With BEEF-vdW, we obtain for a (010)-oriented MnFe2Ni3 surface (space group Amm2, No. 38) (film thickness 5.2 Å) a net magnetic moment μ of 1.90 μB per atom. Calculations on a sheet of MoSSe (space group Pnnm) (1 layer) with r2SCAN+D3(BJ) yield a reciprocal of the direction-averaged inverse hole effective mass of 0.572 m₀. With DFT (LDA), we obtain for Ba2NiBiO6 (space group Fm-3m, No. 225) (remark: doubtful) a near-Fermi-level density of states (DOS, window half-width ≈ 0.4 eV) of 0.686 states/eV per atom. With PBEsol+DMFT, we obtain for Cr2Fe5 (space group I4/mmm) a theoretical band gap Eg of 0.00 eV. Calculations on Mg5PbGe6O18 (space group P1, No. 1) (short dopant–dopant distance) with DFT-PBEsol (remark: doubtful: the reference from which the result counts may be unsound) yield a pair interaction energy (negative = attractive) of -1.048 eV. Calculations on NiAl7 (space group Fm-3m, No. 225) with DFT-r2SCAN (remark: doubtful) yield a near-Fermi-level density of states (DOS, window half-width ≈ 0.4 eV) of 0.443 states/eV per atom. With HISS, we obtain for a sheet of ScTeI an ionization potential of 6.00 eV. With DFT-r2SCAN, we obtain for a (110)-oriented IrRhAl2 surface (space group Fm-3m, No. 225) (film thickness 8.4 Å) an E_vac − EF of 5.03 eV. With DFT-PBEsol, we obtain for a (010)-oriented Pd5Au surface (space group C2/m, No. 12) (film thickness 4.1 Å) (remark: doubtful) a near-Fermi-level density of states (DOS, window half-width ≈ 0.2 eV) of 2.283 states/eV per atom. With DFT-r2SCAN, we obtain for Sc3AsTe2 (space group C2/c, No. 15) a near-Fermi-level density of states (DOS, window half-width ≈ 0.4 eV) of 0.544 states/eV per atom. With WC, we obtain for a (110)-oriented MgY5Sc4 surface (space group P4/mmm, No. 123) (film thickness 4.9 Å) a near-Fermi-level density of states (DOS, window half-width ≈ 0.2 eV) of 2.292 states/eV per atom. Calculations on a (100)-oriented MgPtGa3 surface (space group I4mm, No. 107) (film thickness 3.8 Å) with DFT-PBEsol yield a surface energy γ of 0.98 J/m^2. With SCAN+rVV10, we obtain for SrMg4Ag2 (space group P42/mnm) a near-Fermi-level density of states (DOS, window half-width ≈ 0.4 eV) of 0.419 states/eV per atom. With DFT-HSE06, we obtain for the (110) surface of TiMo3 (space group Fm-3m) (4.4 Å film) (remark: doubtful: it includes the strain energy of another functional's geometry) a surface energy γ of 2.83 J/m^2. With DFT-PBEsol, we obtain for neutral interstitial Si (Si_{i}) in Hf2RuSi2 (space group P4/mbm, No. 127) (30 atoms/cell) a near-Fermi-level density of states (DOS, window half-width ≈ 0.4 eV) of 0.409 states/eV per atom. Calculations on the (101) surface of Ti5PdSb2 (space group I4/mcm) (11.5 Å film) with DFT-r2SCAN yield a theoretical band gap Eg of 0.00 eV.